First-principles data

Crystal & Case & Method & Remark & Width of a shear domain wall (Frenkel-Kontorova model) [nm] \\
\hline
0°-aligned MoS2 bilayer undergoing interlayer slip from AbA-BcB to AbA-CaC stacking & under a vertical pressure of 8 GPa, sites lettered from the bottom, anions in capitals & r2SCAN+rVV10 & this method missed its lab check & 2.11 \\